Simulation summary

[HSE06] C (Fd-3m), Ni on C's site, charge -2, spin 1, about C3v symmetry, nucleus: C with 3 C at 1.48 to 1.50 Å and 1 Ni at 1.78 Å, 1.78 Å from the atom with the most spin, mean of 3 alike: smallest-magnitude principal value of the ¹³C hyperfine tensor = 1.84 MHz, intermediate-magnitude principal value of the ¹³C hyperfine tensor = 2.56 MHz, largest-magnitude principal value of the ¹³C hyperfine tensor = 32.5 MHz, core spin-polarisation contribution to the ¹³C Fermi contact term = -11.0 MHz
[HSE06] 3C-SiC (F-43m), Co on Si's site, 3C polytype, charge 0, spin 1/2, about Cs symmetry, nucleus: C with 3 Si at 1.86 to 1.90 Å and 1 Co at 1.93 Å, 1.93 Å from the atom with the most spin: smallest-magnitude principal value of the ¹³C hyperfine tensor = -19.4 MHz, intermediate-magnitude principal value of the ¹³C hyperfine tensor = -27.8 MHz, largest-magnitude principal value of the ¹³C hyperfine tensor = -63.0 MHz, core spin-polarisation contribution to the ¹³C Fermi contact term = 16.7 MHz